Computed values

When the reaction Ru(dmbd)(CO)3 → Ru(dmbd)(CO)2* + CO (Ru(dmbd)(CO)3 = tricarbonyl(2,3-dimethylbutadiene)ruthenium) at a full inhibitor layer of (dimethylamino)trimethylsilane (bound by SiMe3(NMe2) + H* → SiC3H9* + C2H7N; 0.7 per nm²) on methylated amorphous SiO$_{2}$ as a model for SiOCH, with 2.8 Si–CH$_{3}$ nm⁻² and 1.4 OH nm⁻² (1.45 nm² cell) is calculated with ωB97M-V//r2SCAN+rVV10 (remark: not checked against measurements; from a constrained structure, not a true saddle; one patch of a glass that a learned potential made; the slab may have a lower form), the transition-state energy referenced to the reactants at infinite separation is 0.99 eV, the ΔE‡ (from the adsorbed state) is 1.67 eV and the change in transition-state energy on inhibition, inhibited minus uninhibited, most favourable site on each surface is 0.07 eV. We ran HSE06 hybrid DFT on N-doped amorphous Ga-Zn-O (one N_O, Ga:Zn = 5:1) (at an O site originally bonded to Ga at 1.83 Å, Ga at 1.84 Å, Ga at 1.92 Å) (remark: a learned potential made the glass; not checked against measurements, and a related check on crystals missed; a single hole may be bound too weakly; one site in one model) and found that its correlation energy U is -0.03 eV.